First-principles data

When P6₃/mmc Ti₃Al(10-10) on Fm-3m BaS(100) is calculated with r2SCAN+rVV10 with HSE06 band edges (remark: this method failed a lab check: a barrier's change between two metals on one substrate), the Schottky barrier Φn is 0.209 eV and the Schottky barrier Φp is 2.86 eV. When a HfB₂/InAlP₂(001) Schottky junction is calculated with r2SCAN with HSE06 band edges (remark: this method failed a lab check: a barrier's change between two contacts on one III–V crystal; this method failed a lab check: a barrier's change between two nitrides or other such compounds on Si or Ge), the Schottky barrier Φn is 0.792 eV and the Schottky barrier Φp is 1.44 eV. We ran r2SCAN+rVV10 on Fm-3m NaCl(100) deposited on Pm-3m ScF₃(100) and found that its ideal work of separation is 0.420 J/m^2, its shortest nearest-neighbour distance across the interface is 2.25 angstrom and its interface dipole barrier is -1.98 eV. We ran r2SCAN+rVV10 on Pnma BaH₂(001) deposited on P4₂/mnm SnO₂(110) and found that its ideal work of separation is 1.58 J/m^2, its shortest nearest-neighbour distance across the interface is 1.79 angstrom and its interface dipole barrier is -2.87 eV. We ran r2SCAN+rVV10 on Pm-3m PdCu₃(110) deposited on I23 Bi₁₂SiO₂₀(110) and found that its shortest nearest-neighbour distance across the interface is 1.90 angstrom and its interface dipole barrier is 0.463 eV. We ran r2SCAN+rVV10 on Pm-3m NbRh₃(100) deposited on I4/mmm Ba₃In₂O₆(001) (remark: this method failed a lab check: work of separation) and found that its ideal work of separation is 1.84 J/m^2. When an amorphous SiO₂/HfO₂ stack with an oxide layer whose cations are 75% tellurium and 25% niobium is calculated with r2SCAN (remark: a learned potential made the glass), the Vth change is -0.747 V, the increase in total thickness (Δd) is 3.61 angstrom and the per-cation energy referenced to the corresponding crystalline oxide is -0.172 eV. We ran r2SCAN+rVV10 on Cmc21 MoP2(010) on Cmcm CrB(111) and found that its ideal work of separation is 2.27 J/m^2, its shortest nearest-neighbour distance across the interface is 1.93 angstrom and its contact potential difference Φ(film) − Φ(substrate) is -0.227 eV. When SrCd₂Ga₂ (103) [I4/mmm] is calculated with r2SCAN, the surface formation energy is 0.83 J/m^2. We ran r2SCAN+rVV10 on I4/mmm In(101) deposited on Ia-3 Y₂O₃(110) (remark: this method failed a lab check: work of separation) and found that its ideal work of separation is 0.864 J/m^2. When P4/mmm TiAl(001) deposited on Ia-3 Sc₂O₃(110) is calculated with r2SCAN+rVV10 (remark: this method failed a lab check: work of separation), the ideal work of separation is 2.06 J/m^2. When I4/mmm Mn₃Ga(001) deposited on P6/mmm NbB₂(0001) is calculated with r2SCAN+rVV10, the ideal work of separation is 4.92 J/m^2, the shortest nearest-neighbour distance across the interface is 2.15 angstrom and the contact potential difference Φ(film) − Φ(substrate) is -2.06 eV. When C2/c NdNbO4(22-1) on Pmn21 Cu2CdSiSe4(010) is calculated with r2SCAN+rVV10 with HSE06 band edges (remark: 4f levels left out), the band offset VBM(film) − VBM(substrate) is -2.27 eV and the band offset CBM(film) − CBM(substrate) is 1.34 eV. When Fm-3m Pt(111) on Pm-3m NiAl(110), fit 2 is calculated with r2SCAN+rVV10, the ideal work of separation is 4.38 J/m^2, the shortest nearest-neighbour distance across the interface is 2.37 angstrom and the contact potential difference Φ(film) − Φ(substrate) is 0.874 eV. We ran r2SCAN on ScAlCO [R-3m] and found that its strain ε of the best symmetry-retaining coincidence lattice with Si(111) is 2.0 %, its MCIA on the silicon (111) substrate for mismatch up to 2% is 39 Å², its ε_misfit for the best simple lattice match to Si(111) without symmetry breaking is 17.7 % and its misfit strain for the best simple lattice match to Si(111) is 17.7 %. We ran r2SCAN on a PtGa₂/Ga₂AsP(001) Schottky junction and found that its energy per unit interface area is 0.909 J/m^2. When P6₃/mmc PtSb(10-10) deposited on Fm-3m Cu(100), fit 2 is calculated with r2SCAN+rVV10, the ideal work of separation is 1.91 J/m^2, the shortest nearest-neighbour distance across the interface is 2.45 angstrom and the contact potential difference Φ(film) − Φ(substrate) is 0.0932 eV. We ran r2SCAN+rVV10 with HSE06 band edges on the R-3 ZnPtF₆(01-12)/P2₁2₁2₁ Ag₂GeO₃(010) interface and found that its band offset VBM(film) − VBM(substrate) is -2.57 eV and its band offset CBM(film) − CBM(substrate) is 0.463 eV. When the C2/c SrGeO₃(11-1)/P6₃/mmc YCuO₂(10-10) interface is calculated with r2SCAN+rVV10 with HSE06 band edges, the band offset VBM(film) − VBM(substrate) is -2.94 eV and the band offset CBM(film) − CBM(substrate) is -1.60 eV. We ran r2SCAN+rVV10 on P6₃/mmc GaS(0001) deposited on Fm-3m Xe(100) and found that its ideal work of separation is 0.134 J/m^2, its shortest nearest-neighbour distance across the interface is 3.98 angstrom and its interface dipole barrier is 0.0684 eV. We ran r2SCAN+rVV10 with HSE06 band edges on Cmcm Zr3AlN(001) on P-4m2 CdZnTe2(100) [zincblende (110)] (remark: this method failed a lab check: a barrier's change between two metals on one substrate) and found that its Schottky barrier Φn is 0.314 eV and its Schottky barrier Φp is 1.22 eV. We ran r2SCAN+rVV10 with HSE06 band edges on 1L SnSe/Rh(100) (remark: the sheet didn't stay whole; this method failed a lab check: a barrier's change between two contacts, against spectra) and found that its Schottky barrier Φn is 0.386 eV and its Schottky barrier Φp is 1.16 eV. We ran r2SCAN+rVV10 on Fm-3m Ag(100) deposited on F-43m InSb(100) and found that its shortest nearest-neighbour distance across the interface is 2.76 angstrom and its interface dipole barrier is 0.136 eV. When P2₁/m Ta₂Se₃(10-1) deposited on P4₂/mcm AgTaF₆(001) is calculated with r2SCAN+rVV10 (remark: this method failed a lab check: work of separation), the ideal work of separation is 0.505 J/m^2. We ran r2SCAN+rVV10 with HSE06 band edges on Fm-3m Ca(111) on R-3m RbSmS₂(10-14) (remark: this method failed a lab check: a barrier's change between two metals on one substrate; 4f levels left out) and found that its Schottky barrier Φn is 0.259 eV and its Schottky barrier Φp is 2.83 eV. When Pnma Co2Si(100) on P21/m HfSe3(10-1), fit 3 is calculated with r2SCAN+rVV10 (remark: this method failed a lab check: work of separation), the ideal work of separation is 2.63 J/m^2. When P6₃/mmc Zr₂InN(0001) deposited on Fd-3m LaRu₂(111) is calculated with r2SCAN+rVV10, the ideal work of separation is 3.38 J/m^2, the shortest nearest-neighbour distance across the interface is 2.63 angstrom and the contact potential difference Φ(film) − Φ(substrate) is 2.61 eV. When the I4/mmm Ba₂ZrS₄(001)/F-43m InP(110) interface is calculated with r2SCAN+rVV10 with HSE06 band edges, the band offset VBM(film) − VBM(substrate) is -0.753 eV and the band offset CBM(film) − CBM(substrate) is -0.773 eV. We ran r2SCAN+rVV10 with HSE06 band edges on the Fm-3m AgCl(100)/F-43m InP(100) interface and found that its band offset VBM(film) − VBM(substrate) is -0.550 eV and its band offset CBM(film) − CBM(substrate) is 0.427 eV. We ran r2SCAN+rVV10 with HSE06 band edges on the F-43m ZnS(110)/R-3m Bi₂Te₃(0001) interface and found that its band offset VBM(film) − VBM(substrate) is -1.05 eV and its band offset CBM(film) − CBM(substrate) is 2.10 eV. We ran r2SCAN+rVV10 on Cmcm Pd₃S(001) deposited on Pm-3n V₃Si(110) and found that its ideal work of separation is 4.84 J/m^2, its shortest nearest-neighbour distance across the interface is 2.29 angstrom and its contact potential difference Φ(film) − Φ(substrate) is 1.55 eV. When F-43m YPtSb(110) deposited on Fm-3m KCl(100) is calculated with r2SCAN+rVV10, the ideal work of separation is 0.563 J/m^2, the shortest nearest-neighbour distance across the interface is 2.81 angstrom and the interface dipole barrier is 1.44 eV.